PET-OMat-S (machine-learned potential) run on ordered Si0.5Ge0.5 (Iba2, no. 45), (100) surface plane, 10.2 Å film, hydrogen-capped finished: excess energy per unit surface area vs. the bulk and free H2 molecules = 0.126 J/m2
PET-OMat-S (machine-learned potential) run on Ge2Si (P3m1, no. 156), (11-20) surface plane, 4.0 Å film, hydrogen-capped finished: excess energy per unit surface area vs. the bulk and free H2 molecules = 0.175 J/m2
revPBE run on GeSi3 (Imm2), (010) surface, 19.2 Å film, hydrogen-capped finished: excess energy per unit surface area vs. the bulk and free H2 molecules = 0.215 J/m2
GGA-PBEsol run on Sn3Ge2Si (P3m1), (11-20) surface, 8.6 Å film, hydrogen-capped finished: excess energy per unit surface area vs. the bulk and free H2 molecules = 0.233 J/m2
GGA-PBEsol run on silicon-III, (110) surface plane, 4.7 Å film, hydrogen-capped (remark: doubtful: it includes the strain energy of another functional's geometry) finished: excess energy per unit surface area vs. the bulk and free H2 molecules = 0.124 J/m2
GGA-PBE run on Si2GeSn (P3m1), (11-20) surface, 8.1 Å film, hydrogen-capped (remark: doubtful: it includes the strain energy of another functional's geometry) finished: excess energy per unit surface area vs. the bulk and free H2 molecules = 0.101 J/m2
PET-MAD-S 1.6 (machine-learned potential) run on ordered Sn0.25Ge0.75 (R3m, no. 160), (11-20) surface plane, 8.5 Å film, hydrogen-capped finished: excess energy per unit surface area vs. the bulk and free H2 molecules = 0.429 J/m2
PET-OMAD-S (machine-learned potential) run on Ge5Si (Imm2, no. 44), (100) surface plane, 8.0 Å film, hydrogen-capped finished: excess energy per unit surface area vs. the bulk and free H2 molecules = 0.293 J/m2
GGA-PBEsol run on 2H-silicon carbide, (10-10) surface plane, 13.3 Å film, hydrogen-capped finished: excess energy per unit surface area vs. the bulk and free H2 molecules = -0.013 J/m2
GGA-PBE run on GeSi5 (P3m1, no. 156), (11-20) surface plane, 3.9 Å film, hydrogen-capped finished: excess energy per unit surface area vs. the bulk and free H2 molecules = 0.149 J/m2
SCAN run on lonsdaleite germanium, (11-20) surface plane, 8.1 Å film, hydrogen-capped (remark: doubtful: it includes the strain energy of another functional's geometry) finished: excess energy per unit surface area vs. the bulk and free H2 molecules = 0.373 J/m2
GGA-PBE run on SnSi2Ge3 (P3m1, no. 156), (11-20) surface plane, 4.1 Å film, hydrogen-capped finished: excess energy per unit surface area vs. the bulk and free H2 molecules = 0.220 J/m2
LDA run on ordered Sn0.5Ge0.5 (F-43m, no. 216), (110) surface plane, 6.5 Å film, hydrogen-capped (remark: doubtful: it includes the strain energy of another functional's geometry) finished: excess energy per unit surface area vs. the bulk and free H2 molecules = 0.365 J/m2
LDA run on SnSi5 (Imm2, no. 44), (010) surface plane, 5.9 Å film, hydrogen-capped (remark: doubtful: it includes the strain energy of another functional's geometry) finished: excess energy per unit surface area vs. the bulk and free H2 molecules = 0.058 J/m2
MACE-MPA-0 (machine-learned potential) run on ordered Sn0.5Ge0.25Si0.25 (R3m, no. 160), (11-20) surface plane, 4.2 Å film, hydrogen-capped finished: excess energy per unit surface area vs. the bulk and free H2 molecules = 0.143 J/m2
GGA-PBEsol run on Sn2SiGe3 (P3m1, no. 156), (11-20) surface plane, 6.3 Å film, hydrogen-capped finished: excess energy per unit surface area vs. the bulk and free H2 molecules = 0.338 J/m2
SCAN run on SiGeC2 (P-4m2), (100) surface, 4.7 Å film, hydrogen-capped (remark: doubtful: it includes the strain energy of another functional's geometry) finished: excess energy per unit surface area vs. the bulk and free H2 molecules = -0.223 J/m2
PET-MAD-S 1.6 (machine-learned potential) run on C (Fd-3m), (110) surface, 8.8 Å film, hydrogen-capped finished: excess energy per unit surface area vs. the bulk and free H2 molecules = -0.722 J/m2
GGA-PBEsol run on ordered Si0.25Ge0.75 (P3m1, no. 156), (11-20) surface plane, 6.0 Å film, hydrogen-capped finished: excess energy per unit surface area vs. the bulk and free H2 molecules = 0.193 J/m2
SevenNet-l3i5 (machine-learned potential) run on GeSi2 (P3m1), (11-20) surface, 3.9 Å film, hydrogen-capped finished: excess energy per unit surface area vs. the bulk and free H2 molecules = 0.183 J/m2
GGA-PBEsol run on ordered Sn0.25Si0.25Ge0.5 (P3m1, no. 156), (11-20) surface plane, 6.2 Å film, hydrogen-capped finished: excess energy per unit surface area vs. the bulk and free H2 molecules = 0.265 J/m2
LDA run on Si3Ge2Sn (P3m1, no. 156), (11-20) surface plane, 6.0 Å film, hydrogen-capped (remark: doubtful: it includes the strain energy of another functional's geometry) finished: excess energy per unit surface area vs. the bulk and free H2 molecules = 0.047 J/m2